Calculated properties

| compound | symmetry | system | theory | remark | result |
|---|---|---|---|---|---|
| silver lead bromide (Ag2PbBr4) | C2/m | - | HISS | - | electron band mass 0.49 m0 |
| IrCo4Al5 intermetallic | P4/mmm | (1 1 0) slab, 6.1-Å-thick slab | r²SCAN | - | work function Φ 4.92 eV |
| titanium silicide (Ti3Si) | Cmcm | - | r²SCAN | doubtful: the cell's symmetry or starting geometry may have kept it from a lower structure | length of lattice vector a 5.759 Å; unit cell dimension b 9.546 Å; unit-cell parameter c 4.496 Å |
| LaCrAs2 | R-3m | - | r2SCAN+rVV10 | - | magnetization M 0.73 Bohr magnetons per atom |
| zirconium tantalum carbide (ZrTa2C) | Cmmm | - | PBEsol | - | density of states N(E) averaged over approximately E_F ± 0.2 eV 0.501 states/eV per atom; average Fermi velocity 3.849 10⁵ m/s |
| CaVGe3 | P63/mmc | - | PBEsol | without LO-TO splitting | highest phonon wavenumber at q = 0 (without LO–TO splitting) 299 1/cm |
| AsCaHMn | P4/nmm | neutral Ca vacancy (VCa), vs. pure elements, 32 atoms/cell | LDA | doubtful: it includes the strain energy of another functional's geometry | formation energy 3.77 eV |
| MgY3Rh8 intermetallic | Cm | neutral Rh vacancy (VRh) (site 1 of 4), 36-atom host supercell | HSE06 | - | density of states N(E) averaged over approximately E_F ± 0.4 eV 0.550 states/eV per atom |